First-principles data

[PET-OMat-S (machine-learned potential)] GaIn3NAs3 (Cm, monoclinic): bulk modulus = 58 GPa
[DFT (PBEsol)] Ca2MnWO6 (P21/c), neutral W-on-Mn antisite, 40-atom cell (remark: not the ground state; doubtful: the moment doesn't fit the electron count, so bands are partly filled on this k-mesh): net spin moment of the cell = 12.77 μB, largest spin moment on one atom = 4.005 μB
[HSE06 hybrid DFT] Cu3Fr3As2 (R-3m, rhombohedral): calculated widest gap near the Fermi level = 1.792 eV, calculated gap between filled and empty levels = 1.792 eV
[r2SCAN meta-GGA] In3CuPd4 (P4/mmm, tetragonal), Cd_Pd (8-fold site), 1 in 16: lattice constant a = 3.253 Å, lattice constant c = 12.61 Å, mean distance from the doped site to its 8 nearest neighbours = 2.949 Å, change in volume per atom = 1.684 %
[HLE17] Sc3GeTe2 (C2/c), Sb substituting for Ge, 1 in 6: density of states within about 0.4 eV of the Fermi level = 0.590 states/eV per atom
[MN12-SX] Mg2Cu4SiGeS8 (Amm2, orthorhombic): calculated band gap = 2.16 eV
[HSE06 hybrid DFT] Sr4O3F2 (C2/m, monoclinic), (110) facet, 10.2 Å film: calculated smallest direct gap = 3.002 eV
[PET-OMAD-S+D3(BJ) (machine-learned potential)] InSiS3 (P-31m): shear modulus (Hill average) = 22.92 GPa, Young's modulus (Hill average) = 58.08 GPa, elastic constant C11 = 127.6 GPa, elastic constant C12 = 37.82 GPa, elastic constant C13 = 14.73 GPa, elastic constant C33 = 43.68 GPa
[WC] Sr3Al2Sn4 (C2/m), Ga substituting for Al, 1 in 6: density of states within about 0.4 eV of the Fermi level = 0.247 states/eV per atom
[SG4] Rh3Y2Si (P63/mmc, hexagonal), (10-10) facet, 4.7 Å film (remark: doubtful: it includes the strain energy of another functional's geometry): surface energy = 1.90 J/m2
[DFT (PBEsol)] Co6TiSi5 (P2/m, monoclinic), neutral V_Si (8-fold site), 48-atom cell: density of states within about 0.4 eV of the Fermi level = 0.694 states/eV per atom, spin polarisation near the Fermi level = 2.70 %, largest spin moment on one atom = 0.479 μB
[SevenNet-0 (machine-learned potential)] Ba3PbMg2F12 (Amm2): volume = 15.4 Å³/atom